DFT results

low-density amorphous structure of InGaZnO4 at 5.53 grams per cubic centimetre, O atom (bonded to 2 In and 2 Ga; 2.89 Å from the defect) at an O vacancy (charge +2; the missing O was bonded to 3 In and 1 Ga; nearest metals In at 1.7 Å, Ga at 2.5 Å, In at 2.5 Å, In at 2.6 Å and Zn at 3.0 Å) by r2SCAN (remark: not checked against measurements; a learned potential made the glass; includes a lasting rearrangement of the glass; without the cell's charged background, about 0.2 eV higher per unit of positive charge; with the core hole its sign may differ) => initial-state ΔBE(O 1s) vs. the O mean in the defect-free film 0.22 eV, initial-state O 1s core-level binding energy shift relative to the same atom in the defect-free structure -0.14 eV